Calculated properties

Compound & Space group & Method & Remark & Mixing enthalpy with respect to P4mm AgCo3CuAl3 and P4mm AgCo3IrAl3 [meV/atom] \\
\hline
tetragonal Al6IrCuCo6Ag2 & I4mm & PBEsol & doubtful: the cell and its end members may not have kept one structure & -8.789 \\